We ran HSE06 ΔSCF on r2SCAN geometries on the In_Cd-Na_Cd associate in cubic cadmium telluride (charge 0, atom: Na with 4 Te at 2.94 to 2.98 Å, part of the defect) (remark: such values missed their lab check, which had only other elements) and found that its Na 1s core-level binding energy shift relative to substitutional Na on the Cd site in charge state -1 is 0.32 eV.

When the Na_Mg-H_i associate in periclase (magnesia) (charge 0, atom: Na with 1 H at 1.79 Å and 6 O at 2.09 to 2.35 Å, part of the defect) is calculated with r2SCAN ΔSCF (remark: such values missed their lab check, which had only other elements), the Na 1s core-level binding energy shift relative to substitutional Na on the Mg site in charge state -1 is 0.90 eV, the Na 1s BE shift due to initial-state effects, relative to the Na-on-Mg defect at q = -1 is 0.98 eV and the final-state contribution to the Na 1s core-level shift relative to Na on the Mg site in charge state -1 is -0.08 eV.